DFT results

r2SCAN+rVV10 run on clean (111) facet of Ir, full inhibitor layer of butanethiol (bound by BuSH → C4H9S* + ½ H2), 5.7 molecules per nm² in a 1.59 nm² surface cell finished: work function = 3.22 eV
r2SCAN+rVV10 run on clean (111) facet of Cu, full inhibitor layer of dichlorodimethylsilane (bound by SiMe2Cl2 → SiC2H6Cl* + Cl*), 2.0 molecules per nm² in a 1.48 nm² surface cell (remark: this layer may not form) finished: work function = 4.41 eV
r2SCAN+rVV10 run on non-crystalline RuO2 skin on Ru(0001) carrying 3.8 OH groups per nm² (native oxide of ruthenium, modelled), surface cell area 1.57 nm² (remark: one patch of a glass that a learned potential made; the reference surface relaxed to a lower form) finished: work function = 5.56 eV
r2SCAN+rVV10 run on Ru(0001) at full monolayer H* coverage on fcc sites, full inhibitor layer of butanethiol (bound by BuSH → C4H9S* + ½ H2), 4.4 molecules per nm² in a 1.57 nm² surface cell (remark: some protons have moved; the full layer is unfavourable at 200 °C and 100 Pa; this layer may not form) finished: work function = 3.00 eV
r2SCAN+rVV10 run on bare TiN(100), inhibitor layer of phenylphosphonic acid (bound by PhPO3H2 → PC6H6O3* + ½ H2), 1.78 nm² cell, 0.6 molecules per nm² (remark: its electronic state is in doubt) finished: work function = 2.82 eV